When the reaction [C4H10O3Si]H* + Ru(EtCp)2 → [C4H10O3Si]Ru(EtCp)* + EtCpH (Ru(EtCp)2 = bis(ethylcyclopentadienyl)ruthenium) at a full inhibitor layer of butyltrihydroxysilane (bound by Si(nBu)(OH)3 + NH2* → SiC4H11O3* + NH3; 3.4 per nm²) on amorphous Si3N4 with 4.3 NH2 and 4.3 NH per nm² (1.16 nm² cell) is calculated with r2SCAN+rVV10 (remark: one patch of a glass that a learned potential made; the slab has a lower form), the qB(reacting O, TS) from Bader charge analysis is -1.48 e, the qB(reacting H, TS) from Bader charge analysis is 0.42 e, the qB(reacting Ru, TS) from Bader charge analysis is 0.78 e and the qB(reacting C, TS) from Bader charge analysis is -0.19 e.
We ran r2SCAN+rVV10 on the reaction O-H* + RuCp2 → O-Ru(C5H5)* + CpH (RuCp2 = bis(cyclopentadienyl)ruthenium) at a full inhibitor layer of bis(dimethylamino)dimethylsilane (bound by SiMe2(NMe2)2 + H* → SiC4H12N* + C2H7N; 0.7 per nm²) on SiOCH model surface of methylated a-SiO2 (2.8 Si-CH3/nm², 1.4 OH/nm²) (supercell area of 1.45 nm²) (remark: one patch of a glass that a learned potential made; the slab may have a lower form) and found that its qB(reacting O, TS) from Bader charge analysis is -1.44 e, its qB(reacting H, TS) from Bader charge analysis is 0.41 e, its qB(reacting Ru, TS) from Bader charge analysis is 0.82 e and its qB(reacting C, TS) from Bader charge analysis is -0.17 e.
When the reaction O-[C4H12NSi]* + Hf(NMe2)4 → O-Hf(NMe2)3* + [C4H12NSi]NMe2 (Hf(NMe2)4 = tetrakis(dimethylamido)hafnium) at a full inhibitor layer of bis(dimethylamino)dimethylsilane (bound by SiMe2(NMe2)2 + H* → SiC4H12N* + C2H7N; 1.4 per nm²), less one molecule per cell, on Cu2O(100) slab with 5.6 bridge-bonded OH per nm² (native Cu oxide model) (supercell area of 1.43 nm²) is calculated with r2SCAN+rVV10, the qB(reacting O, TS) from Bader charge analysis is -1.52 e, the qB(reacting Si, TS) from Bader charge analysis is 3.08 e, the qB(reacting Hf, TS) from Bader charge analysis is 2.49 e and the qB(reacting N, TS) from Bader charge analysis is -1.24 e.
When the reaction O-H* + Hf(NMe2)4 → O-Hf(NMe2)3* + HNMe2 (Hf(NMe2)4 = tetrakis(dimethylamido)hafnium) at a full inhibitor layer of (dimethylamino)trimethylsilane (bound by SiMe3(NMe2) + H* → SiC3H9* + C2H7N; 2.5 per nm²) on a-HfO2 with an OH site density of 6.7 sites/nm² (supercell area of 1.19 nm²) is calculated with r2SCAN+rVV10 (remark: one patch of a glass that a learned potential made), the qB(reacting O, TS) from Bader charge analysis is -1.32 e, the qB(reacting H, TS) from Bader charge analysis is 0.57 e, the qB(reacting Hf, TS) from Bader charge analysis is 2.48 e and the qB(reacting N, TS) from Bader charge analysis is -1.23 e.
When the reaction O-H* + MoO2Cl2 → O-MoO2Cl* + HCl at a full inhibitor layer of pyrrole (bound by pyrrole + OH* → C4H4N* + H2O; 2.7 per nm²) on a-Al2O3 with an OH site density of 7.2 sites/nm² (supercell area of 1.11 nm²) is calculated with r2SCAN+rVV10 (remark: one patch of a glass that a learned potential made; the slab has a lower form), the qB(reacting O, TS) from Bader charge analysis is -1.20 e, the qB(reacting H, TS) from Bader charge analysis is 0.50 e, the qB(reacting Mo, TS) from Bader charge analysis is 2.60 e and the qB(reacting Cl, TS) from Bader charge analysis is -0.51 e.
When the reaction Ru(tmm)(CO)3 → Ru(tmm)(CO)2* + CO (Ru(tmm)(CO)3 = tricarbonyl(trimethylenemethane)ruthenium) at a full inhibitor layer of trimethoxy(propyl)silane (bound by Si(nPr)(OMe)3 + H* → SiC5H13O2* + CH4O; 2.0 per nm²), less one molecule per cell, on a-TiO2 with an OH site density of 4.1 sites/nm² (supercell area of 1.46 nm²) is calculated with r2SCAN+rVV10 (remark: an unconfirmed saddle; one patch of a glass that a learned potential made), the qB(reacting O, TS) from Bader charge analysis is -1.17 e, the qB(reacting Ru, TS) from Bader charge analysis is 0.88 e and the qB(reacting C, TS) from Bader charge analysis is 1.17 e.
When the reaction O-H* + Hf(NMe2)4 → O-Hf(NMe2)3* + HNMe2 (Hf(NMe2)4 = tetrakis(dimethylamido)hafnium) at a full inhibitor layer of butanethiol (bound by BuSH + OH* → C4H9S* + H2O; 5.2 per nm²), less one molecule per cell, on a-InGaZnO4 with an OH site density of 6.9 sites/nm² (supercell area of 1.16 nm²) is calculated with r2SCAN+rVV10 (remark: a surface atom is drawn up, over an unknown barrier; an unconfirmed saddle; one patch of a glass that a learned potential made; the slab has a lower form), the qB(reacting O, TS) from Bader charge analysis is -1.28 e, the qB(reacting H, TS) from Bader charge analysis is 0.54 e, the qB(reacting Hf, TS) from Bader charge analysis is 2.47 e and the qB(reacting N, TS) from Bader charge analysis is -1.24 e.
We ran r2SCAN+rVV10 on the reaction [C5H6O2]H* + Hf(NMe2)4 → [C5H6O2]Hf(NMe2)3* + HNMe2 (Hf(NMe2)4 = tetrakis(dimethylamido)hafnium) at a full inhibitor layer of acetylacetone (enol) (bound by Hacac → C5H7O2* + ½ H2; 2.5 per nm²) on bare ruthenium(0001) (supercell area of 1.57 nm²) and found that its qB(reacting O, TS) from Bader charge analysis is -1.25 e, its qB(reacting H, TS) from Bader charge analysis is 0.63 e, its qB(reacting Hf, TS) from Bader charge analysis is 2.42 e and its qB(reacting N, TS) from Bader charge analysis is -1.26 e.
We ran r2SCAN+rVV10 on the reaction Ru(tmm)(CO)3 → Ru(tmm)(CO)2* + CO (Ru(tmm)(CO)3 = tricarbonyl(trimethylenemethane)ruthenium) at a full inhibitor layer of trimethoxy(propyl)silane (bound by Si(nPr)(OMe)3 + H* → SiC5H13O2* + CH4O; 1.6 per nm²) on a-Ta2O5 with an OH site density of 4.7 sites/nm² (supercell area of 1.27 nm²) (remark: an unconfirmed saddle; one patch of a glass that a learned potential made; the slab has a lower form) and found that its qB(reacting O, TS) from Bader charge analysis is -1.24 e, its qB(reacting Ru, TS) from Bader charge analysis is 0.89 e and its qB(reacting C, TS) from Bader charge analysis is 1.09 e.
When the reaction O-H* + MoOCl4 → O-MoOCl3* + HCl on native-oxide model for ruthenium consisting of a disordered RuO2 layer on Ru(0001) with 3.8 OH per square nanometre (supercell area of 1.57 nm²) is calculated with r2SCAN+rVV10 (remark: its electronic state is in doubt; one patch of a glass that a learned potential made; other bonds change too), the qB(reacting O, TS) from Bader charge analysis is -0.99 e, the qB(reacting H, TS) from Bader charge analysis is 0.50 e, the qB(reacting Mo, TS) from Bader charge analysis is 2.34 e and the qB(reacting Cl, TS) from Bader charge analysis is -0.50 e.